First-principles data

rhombohedral CdAl4P4Se (space group R3m, rhombohedral) | a fit to the RPA's screening (on r2SCAN's bands) | screening parameter μ 1.20 Å⁻¹
Ba2SrCa2Si2N6 (space group C2/c) | HSE06 | calculated electronic band gap 2.66 eV
Ti3TaO2 (space group P-6m2), (10-13) surface | r²SCAN | surface energy per unit area 2.11 J m⁻²
triclinic Te24O49 (space group P1, triclinic) | HSE06 | calculated electronic band gap 4.18 eV